Formula, Symmetry, System, Method, Remark, Result, measured
Al3Rh, No. 221, -, DFT-r2SCAN, without LO-TO splitting, highest Γ-point phonon frequency 376 1/cm, -
ordered SnSe1.25S0.75, No. 8, -, DFT-r2SCAN, doubtful, direction-averaged hole mass mh (harmonic mean) 0.652 m_0, -
Ni2Pt2SiGe3, No. 6, "ε_[001] = -0.5%, uniaxial", MACE-MPA-0 (machine-learned potential), -, cell volume per atom 14.9 Å3/atom, -
SrBaZr2O6, P4/mmm, -, DFT-r2SCAN, -, cell volume per atom 14.6 Å3/atom, -
Pb3VPO8, R3m, -, rev-vdW-DF2, -, formation energy -2.04 eV atom⁻¹, -
ZnCd3S2Se2, No. 6, -, HSE06@PBE, -, computed electronic band gap 1.45 eV, -
ordered Ga0.75Al0.25N, No. 8, -, DFT-PBE, -, εs 10.3, -
GeSiO3, No. 38, -, DFT-PBE, -, lattice constant a 3.009 Å; b-axis lattice constant 5.839 Å; unit-cell parameter c 6.932 Å; volumetric mass density 4.055 g/cm^3; nearest-neighbor distance averaged over all atoms 1.766 Å, -
ordered Si0.5Ge0.5, No. 51, biaxially strained by +3% in the (010) plane, DFT-r2SCAN, -, lowest optical phonon frequency at Γ (imaginary shown as negative) 113.1 1/cm, -
antiperovskite GaMn3C, -, in the unit cell of Mn3GaN, DFT-PBE, -, average DOS within approximately ±0.2 eV of the Fermi level 0.709 states/eV per atom; spin polarization P close to the Fermi level -39.56 %; highest spin moment of any atom 1.167 μB, "unstrained GaMn3C (cubic perovskite type, Pm-3m): ordered moment 1.8 μB (for Mn, 4.2 K, antiferromagnetic state, neutron diffraction)"
Hf2WTi2C5, R3m, +1.5% uniaxial strain along [1-100], DFT-PBEsol, -, average DOS within approximately ±0.2 eV of the Fermi level 0.241 states/eV per atom; strain energy per atom 3.533 meV per atom; uniaxial stress (tension positive) 7.021 GPa, -
graphane (CH), No. 164, -, non-SCC DFTB (tight binding), -, computed electronic band gap 10.82 eV, -
TiKRbCl6, No. 216, "ε_[001] = +0.5%, uniaxial", GW (G0W0@PBEsol), -, computed electronic band gap 4.68 eV, -
Ta2Ti4CN, No. 164, -, DFT-r2SCAN, -, average DOS within approximately ±0.2 eV of the Fermi level 0.944 states/eV per atom, -
VTiNb2O8, No. 12, +4.5% shear deformation between [010] and [001], DFT-PBE, -, average DOS within approximately ±0.4 eV of the Fermi level 0.476 states/eV per atom; spin polarization P close to the Fermi level 56.20 %; highest spin moment of any atom 1.794 μB; strain energy per atom 6.759 meV per atom; shear stress σs 4.258 GPa, -
W6C5, C2/m, +1% uniaxial strain along [100], DFT (LDA), -, distance from W to its farthest first-shell neighbor 2.279 Å; mean strain normal to the load axis -0.272 %, -